Computed values

Within r2SCAN, Hg(IO3)2 (#4) is found to have a n for E ∥ (θ = 54° from z, φ = 180° from x) of 2.070, a n for E ∥ (θ = 36° from z, φ = 0° from x) of 2.114 and a refractive index n_b (E ∥ b) of 2.174.